First-principles data

We ran hybrid DFT (HSE06) on SrCuInSe$_{3}$ (strontium copper indium selenide) in P2$_{1}$/m and found that its formation energy per atom is -1.07 eV atom⁻¹.